bare Mo(110), ordered monolayer of the phosphonic acid C12H24F3O3P (R-PO(OH)2 → RPO3H* + ½ H2, R = 12,12,12-trifluorododecyl), 4.09 molecules per nm², 2 per cell | optB88-vdW on rev-vdW-DF2 geometries (remark: not checked against measurements; noisy by about 0.05 eV) | surface work function prior to functionalisation: 4.86 eV
clean tantalum (110) surface, ordered monolayer of the carboxylic acid C13H26O2 (R-COOH → RCOO* + ½ H2, R = dodecyl), 3.72 molecules per nm², 2 per cell | rev-vdW-DF2 (remark: not checked against measurements) | surface work function prior to functionalisation: 5.06 eV
bare Cu(100), ordered monolayer of the thiol C11H24OS (R-SH → RS* + ½ H2, R = 11-hydroxyundecyl), 4.51 molecules per nm², 2 per cell | r2SCAN+rVV10 on rev-vdW-DF2 geometries (remark: not checked against measurements) | surface work function prior to functionalisation: 4.65 eV
clean tungsten (110) surface, ordered monolayer of the carboxylic acid C3H6O2 (R-COOH → RCOO* + ½ H2, R = ethyl), 3.54 molecules per nm², 1 per cell | BEEF-vdW on rev-vdW-DF2 geometries (remark: not checked against measurements) | surface work function prior to functionalisation: 5.05 eV
bare Ru(0001), ordered monolayer of the carboxylic acid C3H6O2 (R-COOH → RCOO* + ½ H2, R = ethyl), 4.54 molecules per nm², 2 per cell | optB88-vdW on rev-vdW-DF2 geometries (remark: not checked against measurements; noisy by about 0.05 eV) | surface work function prior to functionalisation: 5.32 eV
clean silver (111) surface, ordered monolayer of the phosphonic acid C8H19O3P (R-PO(OH)2 → RPO3H* + ½ H2, R = octyl), 3.97 molecules per nm², 2 per cell | optB88-vdW on rev-vdW-DF2 geometries (remark: not checked against measurements; noisy by about 0.05 eV) | surface work function prior to functionalisation: 4.81 eV